Computed values

Compound	Symmetry	Case	Method	E_vac − EF [eV]
Ni2PSiY	#107	(100) slab, d_slab = 7.7 Å	PBEsol	4.18
Mo6NbW3	#11	(010) slab, d_slab = 6.7 Å	HSE06	4.78